Simulation summary

Within RPBE, trigonal ordered W0.5Mo0.5N (P3m1) (-3% biaxial strain in the (0001) plane, other dimensions held) is found to have a theoretical band gap of 0.00 eV.
Within GW (G0W0@LDA), hexagonal GaN (P63/mmc) (on the lattice of AlN) is found to have a theoretical band gap of 3.46 eV. As measured, unstrained GaN (2H, P63mc) has a band gap of 3.4 eV.
monoclinic Sn4S2SeTe (Pm) (-0.5% biaxial strain in the (100) plane) was studied in PBE0@PBE, where its theoretical band gap equals 1.37 eV.
monoclinic TiV2TaO8 (Pm) was studied in GGA-PBE, where its theoretical band gap equals 0.00 eV.
wurtzite SiC was studied in GW (G0W0@PBE), where its theoretical band gap equals 3.16 eV. Measurements on it find a band gap of 3.2 eV (2H).
trigonal ordered ZnSe0.5Te0.5 (P3m1) was studied in GW (G0W0@PBEsol), where its theoretical band gap equals 1.15 eV. Experiment gives ZnSe0.5Te0.5 (alloy, F-43m) a band gap of 2.3 eV.
tetragonal NaAlH4 (P42/nmc) was studied in HSE06@PBE, where its theoretical band gap equals 4.72 eV.
Within HSEsol, PbS (Pnma) (on the lattice of SnS) is found to have a theoretical band gap of 0.21 eV. Measurements on unstrained PbS (Fm-3m) find a band gap of 0.39 eV (300 K).
diamond (C) was studied in GW (G0W0@LDA), where its theoretical band gap equals 5.63 eV. Experimentally, C (Fd-3m) has a band gap of 5.45 eV (diamond).
orthorhombic BiNbTe4 (Imma) (+0.5% biaxial strain in the (010) plane) was studied in GGA-PBEsol, where its theoretical band gap equals 0.00 eV.
Within GGA-PBEsol, tetragonal Ba2Ni2OS2F2 (I4/mmm) is found to have a theoretical band gap of 0.00 eV.
Within GGA-PBEsol, hexagonal NiPt (P-6m2) is found to have a theoretical band gap of 0.00 eV. Experiment gives Pt0.5Ni0.5 (alloy, disordered fcc, Fm-3m) a band gap of 0 eV (a metal, no gap).
Within r²SCAN, NbMoN2 (P-3m1) (+1.6% biaxial strain in the (0001) plane) is found to have a theoretical band gap of 0.00 eV.
rhombohedral ordered Hg0.5Zn0.5S (R3m) (at 4 GPa) was studied in HSE06@PBE, where its theoretical band gap equals 1.42 eV.
AlAs (on the lattice of GaAs) was studied in optB88-vdW, where its theoretical band gap equals 1.70 eV. Experiment gives unstrained AlAs (F-43m) a band gap of 2.16 eV (approximate).
Within GW (G0W0@PBE), zinc-blende InP (F-43m) (+2.4% biaxial strain in the (110) plane) is found to have a theoretical band gap of 0.56 eV. Experimentally, unstrained InP (cubic, F-43m) has a band gap of 1.34 eV (293 K).
Within HSE06@PBE, HfSSe (P3m1) (+2% biaxial strain in the (0001) plane, other dimensions held) is found to have a theoretical band gap of 1.64 eV.
orthorhombic SnSi11 (Pmm2) was studied in HSE (remark: doubtful: the step to a band edge, which was taken from another method's bands, may not hold here), where its theoretical band gap equals 0.79 eV.
Within PBE+D3(BJ), orthorhombic Ga3AlP2Sb2 (Pmm2) is found to have a theoretical band gap of 0.17 eV.
Within r²SCAN, trigonal Ga5AlN6 (P3m1) (-2.4% biaxial strain in the (0001) plane) is found to have a theoretical band gap of 2.85 eV.
Within GGA-PBE, tetragonal CaAl2HfO6 (P4/mmm) (on the lattice of SrAl2HfO6) is found to have a theoretical band gap of 2.15 eV.
trigonal Zr2CN (P-3m1) was studied in r²SCAN+rVV10, where its theoretical band gap equals 0.00 eV.
triclinic GeHfSiO6 (P1) was studied in PBE0@PBE, where its theoretical band gap equals 7.10 eV.
Within r²SCAN, cubic BaTiO3 is found to have a theoretical band gap of 2.15 eV. When BaTiO3 (Pm-3m) is measured, the band gap is 3.41 eV (thermal gap from high-temperature equilibrium conductivity (above 600 C), conductivity minimum vs PO2).
Within GGA-PBEsol, hexagonal CoAl (P63/mmc) (spins alternating (11-20) planes) is found to have a theoretical band gap of 0.00 eV. In the lab, CoAl (Pm-3m) shows a band gap of 0 eV (metallic, no gap).
Within LDA, GeSiS2Se2 (C2) (C2 order with 67% unlike pairs) is found to have a theoretical band gap of 1.42 eV.
beta-Si3N4 (P63/m) (-0.8% uniaxial strain along [0001]) was studied in HSE06@PBE, where its theoretical band gap equals 5.90 eV. Experimentally, unstrained Si3N4 (amorphous) has a band gap of 5.0 eV (298 K).
Within B3LYP, double perovskite Cs2NaBiBr6 is found to have a theoretical band gap of 4.31 eV.
Within r²SCAN, CaSrSn2Se6 (Fm-3m) is found to have a theoretical band gap of 0.00 eV.
Within PBE0, trigonal ZrSnS3Se (P3m1) (at 1.5 GPa) is found to have a theoretical band gap of 1.70 eV.
trigonal WNb2 (P-3m1) was studied in r²SCAN, where its theoretical band gap equals 0.00 eV.
tetragonal ordered Ge0.5Si0.5O2 (I-4) was studied in revPBE, where its theoretical band gap equals 4.56 eV.